Formula & Case & Functional & Remark & Result \\
\hline
reaction Ni(dmap)2* → Ni(CH3N(CH3)CH2C(CH3)O)(dmap)* + H* on Ni/Si-terminated NiSi(111) precovered with 2.6 Si per nm² & 1.54 nm² cell, dmap: 1-dimethylamino-2-propoxide & rev-vdW-DF2 & this method missed its lab check on clean surfaces' barriers; the barrier may be too high, as the path starts above the reactants' lowest state & reaction barrier measured from the adsorbed reactant 1.03 eV; ETS − E(gas-phase reactant) -0.81 eV \\
elementary step SiHCl3* → SiCl3* + H* on the Si termination of tetragonal WSi2(112) at 12.9 nm⁻² O precoverage & 1.24 nm² surface supercell & optB88-vdW//rev-vdW-DF2 & the same calculation in rev-vdW-DF2 missed its lab check on clean surfaces' barriers; the surface itself rearranges; may include a further rebuilding of the surface & reaction barrier measured from the adsorbed reactant 1.26 eV; reverse activation energy relative to the separately adsorbed products 1.58 eV; ETS − E(gas-phase reactant) 0.60 eV; TS energy shift, covered minus clean surface, gas-referenced 0.59 eV \\
*Al(C2H5)2Cl → *Al(C2H5)Cl + *C2H5 on the Al-terminated (10-11) facet of Ni2Al3 & - & rev-vdW-DF2 & this method missed its lab check & reaction barrier measured from the adsorbed reactant 0.19 eV; ETS − E(gas-phase reactant) -1.65 eV \\
the reaction Al(CH2CHCH2)(C2H5)* → Al(C2H5)* + CH2CHCH2* on Al-terminated NiAl(100) & - & rev-vdW-DF2 & this method missed its lab check & reaction barrier measured from the adsorbed reactant 0.15 eV \\
reaction Ru(C2H5)Cp(CO)2* → Ru(C2H5)Cp(CO)* + CO* on Ru(10-11) & - & rev-vdW-DF2 & this method missed its lab check; the saddle is mainly another motion than the bond's breaking & reaction barrier measured from the adsorbed reactant 0.40 eV \\
Al(CH3)3I* → Al(CH3)3* + I* on C-precovered, Al-terminated Al3Ta(110) (8.6 C/nm²) & 1.4 nm² surface supercell & r2SCAN+rVV10//rev-vdW-DF2 & the same calculation in rev-vdW-DF2 missed its lab check on clean surfaces' barriers; the surface itself rearranges; the layer rearranges into a lower form than its reference; an adsorbate has partly split; the layer has a lower arrangement that the search missed; counts from the reactant's rearranged layer; may include a further rebuilding of the surface; the saddle is mainly another motion than the bond's breaking & reaction barrier measured from the adsorbed reactant 0.13 eV \\
reaction Pt(CH2CHCH2)2* → Pt(CH2CHCH2)* + CH2CHCH2* on Si-terminated PtSi(011) (axes b < a < c) precovered with 3.8 N(CH3)2 per nm² & 1.58 nm² surface supercell & optB88-vdW//rev-vdW-DF2 & the same calculation in rev-vdW-DF2 missed its lab check on clean surfaces' barriers & reaction barrier measured from the adsorbed reactant 0.28 eV; ETS − E(gas-phase reactant) -1.73 eV \\
CHCC* dissociation into CH* + C2* on the nitrogen-terminated (10-11) surface of ε-TaN & - & RPBE//rev-vdW-DF2 & - & reaction barrier measured from the adsorbed reactant 1.30 eV \\
the reaction Mo(CH2CHCH2)Cp(CO)2* → MoCp(CO)2* + CH2CHCH2* on Mo(321) precovered with 1.8 CH2CHCH2 per nm² & 1.67 nm² cell & r2SCAN+rVV10//rev-vdW-DF2 & the same calculation in rev-vdW-DF2 missed its lab check on clean surfaces' barriers; the layer rearranges into a higher form than its reference, and a lower one may exist; an adsorbate's ring lies on the surface, and has nearly left its metal; the barrier may be far too high, as the path may not begin at the reactant's lowest pose; the search may have missed a lower arrangement of the layer; the saddle is mainly another motion than the bond's breaking & reaction barrier measured from the adsorbed reactant 1.08 eV \\
surface reaction *HF → *F + *H on the Rh(111) surface already carrying 11.9 fluorine atoms per nm² & 1.01 nm² surface supercell & RPBE//rev-vdW-DF2 & an adsorbed state may be short-lived; the barrier may be too high, as the path starts above the reactants' lowest state; a lower path, on which other bonds change too, may exist; only an estimate, as no saddle converged & reaction barrier measured from the adsorbed reactant 2.88 eV \\
reaction cyclo[C(CH3)CH2CH2CHCH]* → MeCpH* + H* on Ir(100) & MeCpH: 1-methylcyclopentadiene & r2SCAN+rVV10//rev-vdW-DF2 & the same calculation in rev-vdW-DF2 missed its lab check & reaction barrier measured from the adsorbed reactant 0.06 eV \\
reaction Hf(N(CH3)2)2(NH2)(Cp)* → Hf(N(CH3)2)(NH2)(Cp)* + N(CH3)2* on Hf/N-terminated HfN(100) & - & rev-vdW-DF2 & this method missed its lab check & reaction barrier measured from the adsorbed reactant 0.54 eV \\
reaction AlCpCl* → Al(Cp)* + Cl* on Al-terminated D023-ZrAl3(110) & - & RPBE//rev-vdW-DF2 & - & reaction barrier measured from the adsorbed reactant 0.07 eV \\
the reaction Cu(vtms)* → Cu* + vtms* on Al/Cu-terminated θ-CuAl2(101) & vtms: vinyltrimethylsilane, SiC5H12 & optB88-vdW//rev-vdW-DF2 & the same calculation in rev-vdW-DF2 missed its lab check; the saddle has no imaginary mode on a rigid slab & reaction barrier measured from the adsorbed reactant 0.30 eV \\
SiH2I2* scission to SiH2I* + I* over Ni-terminated δ-phase Ni2Si (100) (lattice axes b < a < c) carrying 5.7 preadsorbed CO per nm² & 1.05 nm² surface supercell & rev-vdW-DF2 & this method missed its lab check on clean surfaces' barriers; the layer rearranges into a higher form than its reference, and a lower one may exist; it may split as it lands & reaction barrier measured from the adsorbed reactant 0.51 eV \\
SiH3N(CH3)2* → SiH2N(CH3)2* + H* on Si-terminated C54-TiSi2(111) with 13.2 F/nm² preadsorbed & 1.36 nm² surface supercell & optB88-vdW//rev-vdW-DF2 & the same calculation in rev-vdW-DF2 missed its lab check on clean surfaces' barriers; the surface itself rearranges; the layer rearranges into a lower form than its reference; it may split as it lands; the layer has a lower arrangement that the search missed; the barrier may be too high, as the path starts above the reactants' lowest state; counts from the reactant's rearranged layer; the top may be too high, as its layer is in a higher form than the reactant's; the search may have missed a lower arrangement of the layer; may include a further rebuilding of the surface; the layer is metastable & reaction barrier measured from the adsorbed reactant 1.44 eV \\